Relaxed structures from a DFT study of these cases:
- a 2-atom Sb cluster on hydroxylated monoclinic HfO2(-111), with 2.3 terminal OH and 2.3 bridging OH per nm²
- a single Sb adatom on hydroxylated monoclinic HfO2(-111), with 2.3 terminal OH and 2.3 bridging OH per nm²
- a 3-atom Sb cluster on hydroxylated monoclinic HfO2(-111), with 2.3 terminal OH and 2.3 bridging OH per nm²
- a 4-atom Sb cluster on hydroxylated monoclinic HfO2(-111), with 2.3 terminal OH and 2.3 bridging OH per nm²
- a 5-atom Sb cluster on hydroxylated monoclinic HfO2(-111), with 2.3 terminal OH and 2.3 bridging OH per nm²
- a 6-atom Sb cluster on hydroxylated monoclinic HfO2(-111), with 2.3 terminal OH and 2.3 bridging OH per nm²

They can include metastable forms and reference structures, such as a clean host or a free molecule. Learned potentials proposed many of the starting structures, and made any amorphous part.

A slab (H12Hf36O78Sb5, net moment 1 μB), relaxed in rev-vdW-DF2 with the first 45 atoms held:
131
Lattice="11.8704 0 0 -4.9449 11.0328 0 0 0 29.8" pbc="T T F"
H 5.752 0.768 2.002
H 0.146 4.445 2.002
H 6.412 8.123 2.002
O 6.536 0.736 2.554
O 0.931 4.414 2.554
O 7.197 8.091 2.554
H 7.313 2.318 2.788
H 1.708 5.995 2.788
H -3.897 9.673 2.788
O 7.826 3.063 3.194
O 2.221 6.74 3.194
O -3.384 10.418 3.194
O 10.59 0.437 3.717
O 4.985 4.115 3.717
O -0.62 7.792 3.717
O 4.18 0.523 3.891
O -1.425 4.201 3.891
O 4.84 7.878 3.891
O 1.743 1.993 4.308
Hf 9.5 2.306 4.263
O 8.008 5.67 4.308
Hf 3.895 5.984 4.263
O 2.403 9.348 4.308
Hf -1.71 9.662 4.263
Hf 6.26 0.164 4.484
O 8.253 0.694 4.527
Hf 3.756 2.563 4.467
Hf 0.655 3.842 4.484
O 2.648 4.372 4.527
Hf -1.849 6.241 4.467
Hf 6.92 7.519 4.484
O -2.957 8.05 4.527
Hf 4.416 9.918 4.467
Hf 0.508 0.409 4.787
Hf 6.773 4.087 4.787
Hf 1.168 7.764 4.787
O 5.818 2.115 5.187
O 0.212 5.793 5.187
O 6.478 9.47 5.187
O -0.556 2.245 5.378
O 5.71 5.923 5.378
O 0.105 9.6 5.378
O 8.502 3.201 5.728
O 2.897 6.879 5.728
O -2.708 10.556 5.728
O 3.698 2.767 6.448
O -1.912 6.443 6.449
O 4.354 10.125 6.45
O 6.62 0.148 6.809
O 1.009 3.827 6.803
O 7.276 7.502 6.804
O 0.204 0.296 6.959
O 6.473 3.973 6.957
O 0.865 7.65 6.955
Hf 5.494 1.976 7.312
Hf -0.116 5.654 7.31
Hf 6.148 9.335 7.315
O 4.223 0.411 7.639
Hf -0.27 2.279 7.589
O -1.386 4.089 7.64
Hf 6 5.954 7.572
O 4.88 7.765 7.637
Hf 0.395 9.631 7.571
O 9.625 1.674 7.702
O 4.019 5.354 7.691
O -1.587 9.03 7.688
Hf 8.51 3.487 7.775
Hf 2.9 7.165 7.771
Hf -2.704 10.841 7.767
Hf 8.364 0.106 8.03
Hf 2.755 3.792 8.013
Hf -2.852 7.468 8.018
O 1.772 1.794 8.378
O 8.033 5.467 8.392
O 2.427 9.143 8.391
O 7.237 1.946 8.55
O 1.622 5.621 8.543
O -3.981 9.3 8.542
O 4.557 3.004 8.879
O -1.051 6.677 8.885
O 5.208 10.338 8.895
O -0.291 2.533 9.634
O 5.978 6.21 9.619
O 0.365 9.867 9.617
O 8.813 3.526 9.982
O 3.196 7.182 9.956
O -2.398 10.869 9.952
O 2.434 3.654 10.124
O -3.186 7.337 10.128
O 3.077 10.994 10.145
Hf 1.469 1.676 10.531
Hf 7.734 5.355 10.56
Hf 2.123 9.02 10.559
O 5.594 1.376 10.762
O -0.012 5.063 10.816
O 6.259 8.733 10.822
Hf 7.589 1.921 10.86
Hf 4.493 3.196 10.855
Hf 1.985 5.595 10.864
Hf -1.116 6.888 10.859
Hf -3.621 9.281 10.859
Hf 5.141 10.539 10.888
O 0.244 0.089 11.044
O 6.503 3.767 11.062
Hf 4.997 7.126 11.105
O 0.902 7.438 11.079
Hf -0.601 10.812 11.095
Hf -1.268 3.477 11.159
O 9.656 1.542 11.45
O 4.053 5.234 11.485
O -1.556 8.915 11.483
O 3.267 1.649 11.639
O -2.352 5.365 11.634
O 3.906 8.977 11.638
O 0.501 2.707 12.13
O 6.683 6.378 12.176
O 1.075 10.056 12.165
H 1.008 3.479 12.543
H 7.2 7.134 12.583
H 1.588 10.823 12.57
O 7.235 1.346 12.797
O 1.707 4.986 12.814
O -3.893 8.717 12.829
H 2.522 4.942 13.34
H -3.057 8.618 13.316
H 7.953 1.363 13.452
Sb 10.606 0.206 14.207
Sb 10.115 2.995 14.462
Sb 1.506 0.67 14.693
Sb 0.441 2.837 16.281
Sb 11.683 0.078 16.894

A slab (H12Hf36O78Sb6), relaxed in r2SCAN+rVV10 with the first 45 atoms held:
132
Lattice="11.8704 0 0 -4.9449 11.0328 0 0 0 29.8" pbc="T T F"
H 5.752 0.768 2.002
H 0.146 4.445 2.002
H 6.412 8.123 2.002
O 6.536 0.736 2.554
O 0.931 4.414 2.554
O 7.197 8.091 2.554
H 7.313 2.318 2.788
H 1.708 5.995 2.788
H -3.897 9.673 2.788
O 7.826 3.063 3.194
O 2.221 6.74 3.194
O -3.384 10.418 3.194
O 10.59 0.437 3.717
O 4.985 4.115 3.717
O -0.62 7.792 3.717
O 4.18 0.523 3.891
O -1.425 4.201 3.891
O 4.84 7.878 3.891
O 1.743 1.993 4.308
Hf 9.5 2.306 4.263
O 8.008 5.67 4.308
Hf 3.895 5.984 4.263
O 2.403 9.348 4.308
Hf -1.71 9.662 4.263
Hf 6.26 0.164 4.484
O 8.253 0.694 4.527
Hf 3.756 2.563 4.467
Hf 0.655 3.842 4.484
O 2.648 4.372 4.527
Hf -1.849 6.241 4.467
Hf 6.92 7.519 4.484
O -2.957 8.05 4.527
Hf 4.416 9.918 4.467
Hf 0.508 0.409 4.787
Hf 6.773 4.087 4.787
Hf 1.168 7.764 4.787
O 5.818 2.115 5.187
O 0.212 5.793 5.187
O 6.478 9.47 5.187
O -0.556 2.245 5.378
O 5.71 5.923 5.378
O 0.105 9.6 5.378
O 8.502 3.201 5.728
O 2.897 6.879 5.728
O -2.708 10.556 5.728
O 3.702 2.771 6.429
O -1.904 6.442 6.433
O 4.362 10.13 6.436
O 6.619 0.146 6.79
O 1.009 3.834 6.791
O 7.271 7.515 6.8
O 0.205 0.299 6.947
O 6.465 3.98 6.942
O 0.864 7.65 6.94
Hf 5.502 1.977 7.291
Hf -0.115 5.652 7.291
Hf 6.143 9.344 7.304
Hf 0.391 9.634 7.538
O 4.223 0.413 7.592
Hf -0.269 2.285 7.582
O -1.38 4.089 7.606
Hf 5.99 5.964 7.57
O 4.878 7.769 7.598
O 9.637 1.677 7.698
O 4.016 5.358 7.684
Hf 2.913 7.176 7.749
O -1.591 9.033 7.671
Hf -2.694 10.856 7.739
Hf 8.518 3.492 7.752
Hf 8.371 0.116 7.999
Hf 2.759 3.789 7.974
Hf -2.847 7.471 7.977
O 1.78 1.797 8.333
O 8.029 5.474 8.332
O 2.425 9.147 8.344
O 7.244 1.955 8.492
O 1.624 5.629 8.525
O -3.98 9.316 8.53
O 4.543 2.991 8.836
O -1.056 6.659 8.849
O 5.203 10.32 8.877
O -0.245 2.589 9.613
O 5.981 6.257 9.61
O 0.36 9.899 9.562
O 8.825 3.531 9.926
O 3.217 7.18 9.915
O -2.382 10.875 9.9
O 2.434 3.661 10.075
O -3.182 7.36 10.064
O 3.065 11.023 10.078
Hf 1.487 1.675 10.48
Hf 7.733 5.344 10.459
Hf 2.118 9.042 10.475
O 5.594 1.383 10.719
Hf 2.006 5.619 10.734
Hf -3.63 9.298 10.734
Hf 7.6 1.931 10.792
Hf 4.496 3.202 10.799
Hf -1.108 6.898 10.809
O 0.254 0.081 10.916
O 6.497 3.756 10.933
O 0.022 5.09 10.863
O 6.29 8.747 10.908
Hf 5.144 10.589 10.87
O 0.903 7.46 10.95
Hf -0.588 10.839 11.037
Hf -1.265 3.498 11.142
Hf 4.992 7.171 11.143
O 9.657 1.569 11.355
O 4.009 5.215 11.426
O -1.562 8.918 11.418
O -2.366 5.385 11.499
O 3.888 9.016 11.47
O 3.269 1.653 11.571
O 0.48 2.609 12.052
O 6.712 6.253 12.062
O 1.078 10.065 12.092
H 1.594 10.808 12.499
O 7.281 1.386 12.72
O 1.819 5.481 12.868
H 7.104 6.55 12.888
O -3.628 8.97 12.886
H 0.77 2.792 12.953
H -2.674 8.832 13.017
H 8.04 1.383 13.312
H 2.681 5.354 13.287
Sb -1.659 4.178 14.254
Sb 0.371 6.117 14.322
Sb 5.155 10.606 14.287
Sb 4.806 7.87 14.388
Sb 7.331 8.984 14.83
Sb 0.528 3.79 15.864

A slab (H12Hf36O78Sb6), relaxed in r2SCAN+rVV10 with the first 45 atoms held:
132
Lattice="11.8704 0 0 -4.9449 11.0328 0 0 0 29.8" pbc="T T F"
H 5.752 0.768 2.002
H 0.146 4.445 2.002
H 6.412 8.123 2.002
O 6.536 0.736 2.554
O 0.931 4.414 2.554
O 7.197 8.091 2.554
H 7.313 2.318 2.788
H 1.708 5.995 2.788
H -3.897 9.673 2.788
O 7.826 3.063 3.194
O 2.221 6.74 3.194
O -3.384 10.418 3.194
O 10.59 0.437 3.717
O 4.985 4.115 3.717
O -0.62 7.792 3.717
O 4.18 0.523 3.891
O -1.425 4.201 3.891
O 4.84 7.878 3.891
O 1.743 1.993 4.308
Hf 9.5 2.306 4.263
O 8.008 5.67 4.308
Hf 3.895 5.984 4.263
O 2.403 9.348 4.308
Hf -1.71 9.662 4.263
Hf 6.26 0.164 4.484
O 8.253 0.694 4.527
Hf 3.756 2.563 4.467
Hf 0.655 3.842 4.484
O 2.648 4.372 4.527
Hf -1.849 6.241 4.467
Hf 6.92 7.519 4.484
O -2.957 8.05 4.527
Hf 4.416 9.918 4.467
Hf 0.508 0.409 4.787
Hf 6.773 4.087 4.787
Hf 1.168 7.764 4.787
O 5.818 2.115 5.187
O 0.212 5.793 5.187
O 6.478 9.47 5.187
O -0.556 2.245 5.378
O 5.71 5.923 5.378
O 0.105 9.6 5.378
O 8.502 3.201 5.728
O 2.897 6.879 5.728
O -2.708 10.556 5.728
O 3.704 2.767 6.434
O -1.908 6.437 6.438
O 4.358 10.123 6.433
O 6.615 0.15 6.785
O 1.005 3.837 6.797
O 7.273 7.498 6.788
O 0.201 0.299 6.945
O 6.467 3.974 6.94
O 0.864 7.647 6.941
Hf 5.496 1.978 7.297
Hf -0.124 5.659 7.3
Hf 6.153 9.338 7.295
Hf 5.992 5.953 7.547
Hf 0.39 9.633 7.545
O 4.225 0.411 7.611
Hf -0.273 2.285 7.586
O -1.384 4.089 7.627
O 4.883 7.766 7.61
O 9.627 1.684 7.687
O 4.009 5.36 7.669
Hf 2.911 7.178 7.742
O -1.582 9.031 7.673
Hf -2.698 10.844 7.744
Hf 8.516 3.492 7.762
Hf 8.36 0.117 7.985
Hf 2.758 3.784 7.977
Hf -2.849 7.469 7.989
O 1.782 1.797 8.328
O 2.43 9.152 8.342
O 8.024 5.47 8.358
O 7.238 1.954 8.51
O 1.622 5.631 8.535
O -3.976 9.307 8.498
O 4.548 3.004 8.846
O 5.198 10.352 8.84
O -1.059 6.669 8.859
O -0.262 2.539 9.621
O 5.949 6.185 9.586
O 0.38 9.892 9.575
O 3.209 7.201 9.904
O -2.396 10.872 9.906
O 8.807 3.528 9.959
O 2.429 3.656 10.081
O -3.197 7.347 10.072
O 3.068 11 10.079
Hf 1.473 1.657 10.471
Hf 7.715 5.355 10.503
Hf 2.13 9.046 10.499
O 5.594 1.387 10.733
Hf 1.984 5.62 10.722
O 6.246 8.723 10.733
Hf 7.596 1.923 10.809
Hf 4.49 3.199 10.812
Hf -1.129 6.919 10.834
Hf -3.631 9.277 10.801
Hf 5.146 10.562 10.804
O -0.002 5.081 10.858
O 0.907 7.455 10.946
O 0.237 0.063 10.968
O 6.487 3.767 11.01
Hf -0.601 10.826 11.038
Hf 4.997 7.149 11.051
Hf -1.282 3.488 11.168
O 9.658 1.521 11.365
O -1.557 8.934 11.408
O 3.975 5.242 11.45
O -2.38 5.397 11.531
O 3.266 1.653 11.577
O 3.914 9.007 11.579
O 0.497 2.608 12.048
O 6.657 6.377 12.107
O 1.074 10.057 12.099
H 7.18 7.117 12.514
H 1.592 10.8 12.507
O 7.297 1.338 12.733
O 7.955 8.683 12.728
H 0.916 2.99 12.826
O 1.677 5.352 12.854
H 8.073 1.343 13.3
H -3.129 8.644 13.278
H 2.468 5.244 13.399
Sb -0.028 6.003 13.988
Sb -1.746 3.897 14.216
Sb -0.047 2.071 15.523
Sb 2.608 3.127 15.674
Sb 1.676 5.784 16.249
Sb 0.792 3.569 17.784

A slab (H12Hf36O78Sb6), relaxed in r2SCAN+rVV10 with the first 45 atoms held:
132
Lattice="11.8704 0 0 -4.9449 11.0328 0 0 0 29.8" pbc="T T F"
H 5.752 0.768 2.002
H 0.146 4.445 2.002
H 6.412 8.123 2.002
O 6.536 0.736 2.554
O 0.931 4.414 2.554
O 7.197 8.091 2.554
H 7.313 2.318 2.788
H 1.708 5.995 2.788
H -3.897 9.673 2.788
O 7.826 3.063 3.194
O 2.221 6.74 3.194
O -3.384 10.418 3.194
O 10.59 0.437 3.717
O 4.985 4.115 3.717
O -0.62 7.792 3.717
O 4.18 0.523 3.891
O -1.425 4.201 3.891
O 4.84 7.878 3.891
O 1.743 1.993 4.308
Hf 9.5 2.306 4.263
O 8.008 5.67 4.308
Hf 3.895 5.984 4.263
O 2.403 9.348 4.308
Hf -1.71 9.662 4.263
Hf 6.26 0.164 4.484
O 8.253 0.694 4.527
Hf 3.756 2.563 4.467
Hf 0.655 3.842 4.484
O 2.648 4.372 4.527
Hf -1.849 6.241 4.467
Hf 6.92 7.519 4.484
O -2.957 8.05 4.527
Hf 4.416 9.918 4.467
Hf 0.508 0.409 4.787
Hf 6.773 4.087 4.787
Hf 1.168 7.764 4.787
O 5.818 2.115 5.187
O 0.212 5.793 5.187
O 6.478 9.47 5.187
O -0.556 2.245 5.378
O 5.71 5.923 5.378
O 0.105 9.6 5.378
O 8.502 3.201 5.728
O 2.897 6.879 5.728
O -2.708 10.556 5.728
O 3.698 2.769 6.438
O -1.904 6.444 6.434
O 4.359 10.122 6.435
O 6.612 0.15 6.789
O 1.012 3.824 6.791
O 7.273 7.503 6.782
O 0.203 0.299 6.941
O 6.469 3.973 6.944
O 0.865 7.651 6.942
Hf 5.484 1.984 7.305
Hf -0.111 5.655 7.297
Hf 6.151 9.333 7.295
Hf 5.995 5.956 7.547
Hf 0.391 9.634 7.546
O 4.221 0.411 7.616
Hf -0.269 2.281 7.553
O -1.382 4.09 7.611
O 4.88 7.768 7.613
O 9.624 1.681 7.677
O 4.022 5.357 7.684
O -1.585 9.039 7.674
Hf 8.514 3.492 7.75
Hf 2.906 7.168 7.754
Hf -2.7 10.849 7.753
Hf 8.359 0.113 7.985
Hf 2.761 3.787 8.004
Hf -2.849 7.474 7.98
O 8.039 5.476 8.344
O 1.765 1.796 8.36
O 2.43 9.151 8.352
O 7.236 1.948 8.516
O 1.63 5.624 8.516
O -3.98 9.304 8.503
O -1.055 6.685 8.843
O 5.206 10.359 8.846
O 4.536 2.982 8.862
O -0.289 2.537 9.59
O 5.993 6.234 9.575
O 0.381 9.892 9.58
O 8.824 3.529 9.917
O 3.195 7.207 9.923
O -2.415 10.867 9.915
O 2.424 3.652 10.111
O -3.179 7.34 10.08
O 3.078 11.008 10.087
Hf 1.458 1.675 10.512
Hf 7.739 5.366 10.489
Hf 2.126 9.037 10.51
O 6.254 8.745 10.744
O 5.598 1.39 10.786
Hf 7.589 1.932 10.779
O -0.014 5.067 10.75
Hf 1.979 5.607 10.814
Hf -1.112 6.895 10.806
Hf -3.625 9.281 10.805
Hf 5.15 10.562 10.81
Hf 4.478 3.201 10.858
O 6.508 3.774 10.909
O 0.233 0.088 11.008
Hf 4.999 7.15 11.04
O 0.898 7.45 11.003
Hf -0.61 10.818 11.043
Hf -1.266 3.471 11.063
O 9.651 1.558 11.399
O 4.056 5.262 11.409
O -1.553 8.924 11.412
O 3.24 1.626 11.568
O -2.342 5.362 11.567
O 3.919 9.021 11.579
O 0.414 2.703 12.112
O 6.684 6.381 12.095
O 1.067 10.053 12.107
H 0.931 3.443 12.52
H 7.196 7.135 12.495
H 1.583 10.794 12.513
O 7.335 1.325 12.747
O 1.692 5.027 12.743
O 7.96 8.677 12.732
H 8.186 1.204 13.183
H 2.463 5.024 13.318
H -3.127 8.656 13.29
Sb 5.358 3.493 13.953
Sb 8.095 3.984 14.341
Sb 4.65 5.875 15.418
Sb 7.408 6.356 15.868
Sb 6.652 2.288 16.155
Sb 5.952 4.675 17.664

A slab (H12Hf36O78Sb6), relaxed in r2SCAN+rVV10 with the first 45 atoms held:
132
Lattice="11.8704 0 0 -4.9449 11.0328 0 0 0 29.8" pbc="T T F"
H 5.752 0.768 2.002
H 0.146 4.445 2.002
H 6.412 8.123 2.002
O 6.536 0.736 2.554
O 0.931 4.414 2.554
O 7.197 8.091 2.554
H 7.313 2.318 2.788
H 1.708 5.995 2.788
H -3.897 9.673 2.788
O 7.826 3.063 3.194
O 2.221 6.74 3.194
O -3.384 10.418 3.194
O 10.59 0.437 3.717
O 4.985 4.115 3.717
O -0.62 7.792 3.717
O 4.18 0.523 3.891
O -1.425 4.201 3.891
O 4.84 7.878 3.891
O 1.743 1.993 4.308
Hf 9.5 2.306 4.263
O 8.008 5.67 4.308
Hf 3.895 5.984 4.263
O 2.403 9.348 4.308
Hf -1.71 9.662 4.263
Hf 6.26 0.164 4.484
O 8.253 0.694 4.527
Hf 3.756 2.563 4.467
Hf 0.655 3.842 4.484
O 2.648 4.372 4.527
Hf -1.849 6.241 4.467
Hf 6.92 7.519 4.484
O -2.957 8.05 4.527
Hf 4.416 9.918 4.467
Hf 0.508 0.409 4.787
Hf 6.773 4.087 4.787
Hf 1.168 7.764 4.787
O 5.818 2.115 5.187
O 0.212 5.793 5.187
O 6.478 9.47 5.187
O -0.556 2.245 5.378
O 5.71 5.923 5.378
O 0.105 9.6 5.378
O 8.502 3.201 5.728
O 2.897 6.879 5.728
O -2.708 10.556 5.728
O 3.697 2.765 6.432
O -1.905 6.441 6.434
O 4.361 10.118 6.44
O 6.614 0.143 6.79
O 1.008 3.825 6.782
O 7.271 7.517 6.799
O 0.203 0.289 6.942
O 6.468 3.98 6.946
O 0.862 7.65 6.939
Hf 5.493 1.983 7.295
Hf -0.109 5.653 7.293
Hf 6.141 9.335 7.3
Hf -0.271 2.276 7.547
Hf 0.387 9.63 7.54
O 4.22 0.411 7.611
O -1.377 4.087 7.62
Hf 5.992 5.964 7.594
O 4.881 7.768 7.623
O 9.628 1.675 7.673
Hf 8.512 3.493 7.747
O 4.023 5.36 7.686
O -1.6 9.038 7.669
Hf -2.695 10.855 7.743
Hf 2.913 7.166 7.76
Hf 8.363 0.114 7.992
Hf 2.754 3.792 7.983
Hf -2.85 7.462 7.981
O 1.769 1.794 8.342
O 8.045 5.478 8.34
O 2.425 9.147 8.35
O 7.238 1.954 8.493
O 1.635 5.629 8.504
O -3.99 9.307 8.546
O 4.537 3.002 8.833
O -1.056 6.687 8.834
O 5.213 10.337 8.875
O -0.288 2.51 9.579
O 6.005 6.241 9.627
O 0.354 9.864 9.571
O 8.809 3.523 9.91
O -2.409 10.877 9.907
O 3.201 7.203 9.954
O 2.399 3.632 10.076
O -3.174 7.338 10.092
O 3.068 11.025 10.074
Hf 1.467 1.689 10.505
Hf 7.727 5.349 10.489
Hf 2.11 9.029 10.489
O 5.588 1.37 10.692
O -0.011 5.05 10.687
Hf -3.635 9.302 10.728
Hf 7.579 1.931 10.791
Hf 4.484 3.204 10.798
Hf 1.994 5.591 10.804
Hf -1.101 6.864 10.795
Hf 5.136 10.587 10.848
O 6.28 8.761 10.937
O 0.249 0.094 11.007
Hf -1.263 3.472 11.034
O 6.496 3.754 10.966
O 0.892 7.436 11.011
Hf -0.599 10.835 11.029
Hf 4.966 7.171 11.19
O 4.053 5.187 11.325
O 9.645 1.576 11.405
O -1.566 8.914 11.408
O 3.887 9.067 11.51
O 3.259 1.646 11.574
O -2.33 5.335 11.57
O 0.407 2.702 12.099
O 6.755 6.301 12.099
O 1.06 10.069 12.097
H 0.919 3.451 12.509
H 1.565 10.831 12.488
O 7.234 1.385 12.714
O 1.653 4.995 12.711
H 7.229 6.894 12.696
H -2.632 8.79 12.914
O -3.6 8.915 12.883
H 7.979 1.354 13.323
H 2.348 5.063 13.376
Sb 4.167 7.079 14.181
Sb 10.562 0.318 14.461
Sb -4.102 9.635 14.846
Sb 3.335 9.653 14.82
Sb 6.387 7.386 15.849
Sb 5.232 9.824 16.937

A slab (H12Hf36O78Sb6), relaxed in r2SCAN+rVV10 with the first 45 atoms held:
132
Lattice="11.8704 0 0 -4.9449 11.0328 0 0 0 29.8" pbc="T T F"
H 5.752 0.768 2.002
H 0.146 4.445 2.002
H 6.412 8.123 2.002
O 6.536 0.736 2.554
O 0.931 4.414 2.554
O 7.197 8.091 2.554
H 7.313 2.318 2.788
H 1.708 5.995 2.788
H -3.897 9.673 2.788
O 7.826 3.063 3.194
O 2.221 6.74 3.194
O -3.384 10.418 3.194
O 10.59 0.437 3.717
O 4.985 4.115 3.717
O -0.62 7.792 3.717
O 4.18 0.523 3.891
O -1.425 4.201 3.891
O 4.84 7.878 3.891
O 1.743 1.993 4.308
Hf 9.5 2.306 4.263
O 8.008 5.67 4.308
Hf 3.895 5.984 4.263
O 2.403 9.348 4.308
Hf -1.71 9.662 4.263
Hf 6.26 0.164 4.484
O 8.253 0.694 4.527
Hf 3.756 2.563 4.467
Hf 0.655 3.842 4.484
O 2.648 4.372 4.527
Hf -1.849 6.241 4.467
Hf 6.92 7.519 4.484
O -2.957 8.05 4.527
Hf 4.416 9.918 4.467
Hf 0.508 0.409 4.787
Hf 6.773 4.087 4.787
Hf 1.168 7.764 4.787
O 5.818 2.115 5.187
O 0.212 5.793 5.187
O 6.478 9.47 5.187
O -0.556 2.245 5.378
O 5.71 5.923 5.378
O 0.105 9.6 5.378
O 8.502 3.201 5.728
O 2.897 6.879 5.728
O -2.708 10.556 5.728
O 3.71 2.76 6.429
O -1.911 6.435 6.425
O 4.361 10.139 6.444
O 6.626 0.154 6.814
O 1.005 3.824 6.788
O 7.269 7.523 6.791
O 6.468 3.965 6.94
O 0.863 7.662 6.94
O 0.2 0.299 6.951
Hf 5.505 1.971 7.289
Hf -0.11 5.65 7.279
Hf 6.134 9.351 7.313
Hf 5.992 5.96 7.533
O 4.226 0.414 7.595
Hf -0.279 2.282 7.592
O -1.386 4.087 7.602
O 4.875 7.769 7.585
Hf 0.387 9.644 7.59
O 9.621 1.673 7.709
Hf 8.52 3.494 7.75
O 4.022 5.357 7.675
Hf 2.902 7.179 7.746
O -1.591 9.038 7.681
Hf -2.689 10.855 7.739
Hf 8.379 0.093 8.029
Hf 2.76 3.799 7.958
Hf -2.854 7.472 7.959
O 1.782 1.796 8.323
O 8.022 5.468 8.323
O 2.418 9.149 8.361
O 1.623 5.636 8.492
O -3.978 9.326 8.533
O 7.238 1.948 8.559
O 4.566 2.977 8.837
O -1.059 6.671 8.809
O 5.19 10.3 8.904
O -0.265 2.561 9.619
O 5.981 6.263 9.558
O 0.368 9.929 9.63
O 8.823 3.558 9.929
O 3.204 7.185 9.894
O -2.366 10.884 9.918
O 2.434 3.688 10.027
O -3.216 7.35 10.025
O 3.063 10.996 10.135
Hf 1.478 1.677 10.438
Hf 7.722 5.378 10.47
Hf 2.112 9.022 10.499
Hf -3.615 9.3 10.716
Hf 7.629 1.941 10.754
Hf 4.51 3.247 10.781
O -0.008 5.047 10.778
Hf 1.989 5.595 10.76
Hf -1.097 6.889 10.755
O 0.263 0.09 10.926
O 6.291 8.748 10.893
Hf 5.145 10.566 10.936
O 5.63 1.405 10.959
O 6.523 3.773 10.952
Hf 4.994 7.149 11.047
O 0.911 7.417 10.977
Hf -1.317 3.528 11.156
Hf -0.646 10.862 11.177
O 9.639 1.567 11.318
O -1.562 8.857 11.329
O 4.052 5.256 11.405
O 3.271 1.752 11.461
O -2.37 5.433 11.489
O 3.89 8.96 11.562
O 0.581 2.696 12.112
O 6.647 6.311 12.093
O 1.072 9.956 12.13
H 1.086 3.565 12.396
H 7.221 6.984 12.519
O 1.726 4.879 12.684
H -2.676 8.265 12.737
O -3.643 8.399 12.75
H 1.622 10.481 12.725
O 7.443 1.518 12.866
H 6.51 1.607 13.101
H 2.52 4.821 13.223
Sb 2.942 0.231 14.159
Sb 0.414 1.841 14.236
Sb -1.706 3.949 14.237
Sb 5.593 10.763 14.177
Sb -3.746 9.27 14.736
Sb 8.468 1.962 14.769

A slab (H12Hf36O78Sb6), relaxed in r2SCAN+rVV10 with the first 45 atoms held:
132
Lattice="11.8704 0 0 -4.9449 11.0328 0 0 0 29.8" pbc="T T F"
H 5.752 0.768 2.002
H 0.146 4.445 2.002
H 6.412 8.123 2.002
O 6.536 0.736 2.554
O 0.931 4.414 2.554
O 7.197 8.091 2.554
H 7.313 2.318 2.788
H 1.708 5.995 2.788
H -3.897 9.673 2.788
O 7.826 3.063 3.194
O 2.221 6.74 3.194
O -3.384 10.418 3.194
O 10.59 0.437 3.717
O 4.985 4.115 3.717
O -0.62 7.792 3.717
O 4.18 0.523 3.891
O -1.425 4.201 3.891
O 4.84 7.878 3.891
O 1.743 1.993 4.308
Hf 9.5 2.306 4.263
O 8.008 5.67 4.308
Hf 3.895 5.984 4.263
O 2.403 9.348 4.308
Hf -1.71 9.662 4.263
Hf 6.26 0.164 4.484
O 8.253 0.694 4.527
Hf 3.756 2.563 4.467
Hf 0.655 3.842 4.484
O 2.648 4.372 4.527
Hf -1.849 6.241 4.467
Hf 6.92 7.519 4.484
O -2.957 8.05 4.527
Hf 4.416 9.918 4.467
Hf 0.508 0.409 4.787
Hf 6.773 4.087 4.787
Hf 1.168 7.764 4.787
O 5.818 2.115 5.187
O 0.212 5.793 5.187
O 6.478 9.47 5.187
O -0.556 2.245 5.378
O 5.71 5.923 5.378
O 0.105 9.6 5.378
O 8.502 3.201 5.728
O 2.897 6.879 5.728
O -2.708 10.556 5.728
O 3.7 2.769 6.433
O -1.905 6.446 6.434
O 4.358 10.12 6.435
O 6.615 0.147 6.79
O 1.009 3.826 6.787
O 7.272 7.505 6.793
O 0.205 0.298 6.94
O 6.471 3.979 6.941
O 0.865 7.654 6.938
Hf 5.494 1.977 7.295
Hf -0.113 5.655 7.295
Hf 6.146 9.335 7.303
Hf -0.268 2.276 7.545
Hf 0.391 9.632 7.542
O 4.224 0.413 7.61
O -1.38 4.092 7.614
Hf 5.996 5.957 7.564
O 4.884 7.766 7.62
O 9.627 1.682 7.679
Hf 8.511 3.497 7.749
O 4.021 5.358 7.682
O -1.588 9.036 7.675
Hf -2.698 10.851 7.749
Hf 2.91 7.171 7.754
Hf 8.367 0.118 7.991
Hf 2.756 3.795 7.983
Hf -2.851 7.472 7.984
O 1.771 1.793 8.35
O 8.037 5.474 8.352
O 2.424 9.146 8.356
O 7.237 1.955 8.502
O 1.633 5.631 8.504
O -3.975 9.307 8.513
O 4.548 3.001 8.844
O -1.056 6.683 8.846
O 5.209 10.351 8.857
O -0.275 2.543 9.573
O 5.989 6.216 9.601
O 0.368 9.892 9.574
O 8.805 3.527 9.918
O 3.205 7.199 9.936
O -2.401 10.879 9.918
O 2.419 3.652 10.079
O -3.179 7.338 10.087
O 3.079 11.023 10.081
Hf 1.473 1.685 10.504
Hf 7.736 5.354 10.503
Hf 2.111 9.035 10.497
O 5.595 1.386 10.743
O -0.005 5.07 10.737
Hf 7.589 1.929 10.801
Hf 4.493 3.207 10.806
Hf 1.992 5.6 10.801
Hf -1.11 6.886 10.808
O 6.253 8.746 10.79
Hf -3.621 9.287 10.784
Hf 5.147 10.588 10.84
O 0.249 0.1 10.969
Hf -1.257 3.474 11.032
O 6.509 3.766 11.002
O 0.899 7.447 11.004
Hf -0.602 10.825 11.04
Hf 4.995 7.15 11.092
O 9.66 1.584 11.398
O 4.062 5.215 11.382
O -1.556 8.922 11.41
O 3.881 9.042 11.546
O 3.26 1.66 11.576
O -2.335 5.341 11.571
O 0.414 2.705 12.101
O 6.735 6.362 12.104
O 1.072 10.066 12.103
H 0.931 3.455 12.5
H 7.238 7.096 12.523
H 1.591 10.823 12.489
O 7.31 1.32 12.728
O 1.698 5.006 12.729
O -3.866 8.774 12.772
H -3.029 8.721 13.244
H 8.102 1.257 13.27
H 2.486 4.977 13.279
Sb 5.612 9.943 13.98
Sb 4.333 7.431 14.256
Sb 3.141 9.738 15.429
Sb 7.225 9.518 16.31
Sb 6.04 6.939 16.533
Sb 4.787 9.195 17.769
